When Li1 Ni1 Rh1 Sc1 (space group F-43m) is calculated with DFT-r2SCAN, the softest optical mode frequency at q = 0 (negative if unstable) is 150.6 cm^-1. We ran DFT-PBEsol on Li3PS4 (space group P-43m) and found that its softest optical mode frequency at q = 0 (negative if unstable) is 83.70 cm^-1, its lattice thermal conductivity (κxx + κyy + κzz)/3 at 300 K is 2.991 W/m-K and its isotopically pure lattice thermal conductivity κ_pure at 300 K, averaged over x, y and z is 2.997 W/m-K. When Cr1 In2 O8 Sb1 (space group Cmmm) is calculated with DFT-r2SCAN, the softest optical mode frequency at q = 0 (negative if unstable) is 73.34 cm^-1. We ran rVV10 on S2 Se2 Sn1 Ti1 (space group Pm) (under 6 GPa) and found that its softest optical mode frequency at q = 0 (negative if unstable) is 64.31 cm^-1. We ran DFT-PBEsol on L12 MnNi3 (space group Pm-3m) ((001) biaxial strain, ε = +1.6%) and found that its softest optical mode frequency at q = 0 (negative if unstable) is 205.8 cm^-1. When H1 Rb1 S1 (space group Cmcm) ((001) biaxial strain, ε = +2%) is calculated with DFT-r2SCAN, the softest optical mode frequency at q = 0 (negative if unstable) is 46.77 cm^-1, the average high-frequency dielectric constant is 2.655 and the zero-frequency electronic refractive index (directional average) is 1.629. We ran vdW-DF-C09 on In3 Mg1 Pd2 (space group P6/mmm) and found that its softest optical mode frequency at q = 0 (negative if unstable) is -61.17 cm^-1. We ran DFT-PBEsol on Ba1 Ga3 In1 (space group I4mm) and found that its softest optical mode frequency at q = 0 (negative if unstable) is 43.60 cm^-1.